| Crystal | Symmetry | System | Method | Remark | Result |
|---|---|---|---|---|---|
| Al5PtMg | P4/mmm | lead substitutional on aluminum (Pb_Al) (11-fold site), 1 in 20 | GGA-PBEsol | - | energy of substitution 1.2 eV |
| Al2ScB3N6 | Cm | germanium substitutional on aluminum (Ge_Al) (site 2 of 2), 1 in 6 | PET-OMat-S+D3(BJ) (machine-learned potential) | - | energy of substitution 3.1 eV |
| InLa7 | Fm-3m | - | BEEF-vdW | - | N(E) within ~0.4 eV of EF 1.611 states/eV per atom |
| AlGa4ScN6 | P3m1 | neutral scandium on the gallium site (Sc_Ga) (site 1 of 4), 36-atom cell, from the pure elements | DFT-LDA | doubtful: it includes the strain energy of another functional's geometry | defect formation enthalpy ΔHf -2.1 eV |